The (102) surface of La4O4S3 (Amm2) was studied in r²SCAN+rVV10 (remark: may be polar), where its specific surface energy equals 1.0 J m⁻².

The (110) surface of NaTl (Fd-3m) was studied in r2SCAN, where its specific surface energy equals 0.3 J m⁻².

Within r²SCAN+rVV10, the (210) surface of TaIrSi (Pnma) is found to have a specific surface energy of 2.8 J m⁻².

Within PBEsol, the (11-20) surface of Ti2VMo2 (R-3m) is found to have a specific surface energy of 2.4 J m⁻².

The (100) facet of HgFe$_{2}$O$_{4}$ (Fd$\bar{3}$m) was studied in r²SCAN+U+rVV10, where its specific surface energy equals 1.1 J m⁻².

Within r2SCAN, the (010) facet of InMo$_{6}$Se$_{4}$S$_{4}$ (P1) is found to have a specific surface energy of 0.4 J m⁻².

The (110) facet of Ca$_{2}$V$_{3}$O$_{8}$ (C2/m) was studied in r²SCAN+rVV10, where its specific surface energy equals 0.9 J m⁻².

The (221) facet of Y$_{2}$MgCu$_{2}$ (P4/mbm) was studied in r2SCAN, where its specific surface energy equals 1.2 J m⁻².

Within RPBE, the (20$\bar{2}$1) facet of ZrMn$_{6}$Sn$_{6}$ (P6/mmm) is found to have a specific surface energy of 1.0 J m⁻².

The (101) surface of Rb3Nb(O2)4 (I-42m) was studied in r2SCAN, where its specific surface energy equals 0.3 J m⁻².

Within r2SCAN, the (011) facet of SrZrSi$_{2}$O$_{7}$ (P2$_{1}$/c) is found to have a specific surface energy of 1.1 J m⁻².

The (105) surface of YRh2Ge2 (I4/mmm) was studied in PBEsol, where its specific surface energy equals 1.5 J m⁻².

Within r2SCAN, the (10$\bar{1}$7) facet of RbIrS$_{2}$ (R$\bar{3}$m) is found to have a specific surface energy of 0.6 J m⁻².

Within r²SCAN+rVV10, the (110) surface of Y4Te5S (C2/m) is found to have a specific surface energy of 0.5 J m⁻².

The (11$\bar{2}$0) facet of Zr$_{3}$Pt$_{4}$ (R$\bar{3}$) was studied in r2SCAN, where its specific surface energy equals 1.6 J m⁻².

The (112) surface of SrGa4 (I4/mmm) was studied in r2SCAN, where its specific surface energy equals 0.7 J m⁻².